According to rev-vdW-DF2, the bond-breaking step NH3* → NH2* + hydrogen adatom on molybdenum (110) with a preadsorbed NH density of 7.1 nm⁻² (1.12 nm² of surface per periodic cell) (remark: this method missed its lab check on clean surfaces' barriers; the layer rearranges into a lower form than its reference; the layer has a lower arrangement that the search missed; counts from the reactant's rearranged layer; the search may have missed a lower arrangement of the layer) has a transition-state energy relative to the adsorbed reactant of 0.63 eV.

At the rev-vdW-DF2 level, the reaction cyclo[C(CH2CH3)CH2CHCHCHCH]* → PhEt* + H* on Ru(10-15) (PhEt: ethylbenzene) (remark: this method missed its lab check) shows a transition-state energy relative to the adsorbed reactant of 0.47 eV.

According to RPBE//rev-vdW-DF2, the reaction Ti(CH3)2Cp2* → Ti(CH3)2(Cp)* + (Cp)* on Si-terminated C54-TiSi2(111) (remark: a much lower path may exist; DFT didn't follow the whole path; the reactant is unbound in this method, so this means little) has a transition-state energy relative to the adsorbed reactant of 1.54 eV.

At the optB88-vdW//rev-vdW-DF2 level, the reaction AlH(N(CH3)3)* → AlH* + N(CH3)3* on Al/Ni-terminated NiAl(110) (remark: the same calculation in rev-vdW-DF2 missed its lab check) shows a transition-state energy relative to the adsorbed reactant of 0.61 eV.

At the rev-vdW-DF2 level, the reaction (Cp)* → CHCHCHCHCH* on Si-terminated hexagonal MoSi2(10-11) (remark: this method missed its lab check) shows a transition-state energy relative to the adsorbed reactant of 1.03 eV.

At the rev-vdW-DF2 level, the reaction CH3* → CH2* + H* on Al-terminated θ-CuAl2(001) precovered with 4.1 CH3 per nm² (1.46 nm² of surface per periodic cell) (remark: this method missed its lab check on clean surfaces' barriers; the surface itself rearranges) shows a transition-state energy relative to the adsorbed reactant of 1.48 eV, a reverse activation barrier from the separately adsorbed products of 1.66 eV and a ΔETS relative to the clean surface (gas-phase reference for both) of -0.01 eV.

At the rev-vdW-DF2 level, the dissociation of Al(N(CH3)2)Cl* into Al(N(CH3)2)* and Cl* on Al/Ir-terminated IrAl(110) (remark: this method missed its lab check) shows a transition-state energy relative to the adsorbed reactant of 0.86 eV.

At the optB88-vdW//rev-vdW-DF2 level, N2H4(a) → 2 NH2(a) over Ir(211) (remark: the same calculation in rev-vdW-DF2 missed its lab check) shows a transition-state energy relative to the adsorbed reactant of 0.16 eV and an Ea,app (from the gas-phase reactant) of -1.86 eV.

At the optB88-vdW//rev-vdW-DF2 level, the reaction CH3CH(CH3)OH* → CH3C(CH3)OH* + H* on Co(0001) (remark: the same calculation in rev-vdW-DF2 missed its lab check) shows a transition-state energy relative to the adsorbed reactant of 1.07 eV and an Ea,app (from the gas-phase reactant) of 0.29 eV.

According to optB88-vdW//rev-vdW-DF2, the reaction CH3CO* → CH3C* + O* on Ru/Si-terminated CsCl-type RuSi(110) (remark: the same calculation in rev-vdW-DF2 missed its lab check) has a transition-state energy relative to the adsorbed reactant of 1.12 eV.

According to RPBE//rev-vdW-DF2, the reaction Al(N(CH3)2)(Cp)* → Al(Cp)* + N(CH3)2* on Al-terminated Al3Ta(110) has a transition-state energy relative to the adsorbed reactant of 0.98 eV.

According to RPBE//rev-vdW-DF2, SiI3N(C(CH3)(NCH(CH3)2))(CH(CH3)2)* dissociation to SiI3* + iPr-MeAMD* over the nickel-terminated (100) facet of δ-Ni2Si (lattice constants b < a < c) (iPr-amd: N,N'-diisopropylacetamidinate) (remark: a lower, chelated state may have been missed; the path may rise further; only an estimate, as no saddle converged; further bonds break past the saddle; the reactant is unbound in this method, so this means little) has a transition-state energy relative to the adsorbed reactant of 0.03 eV.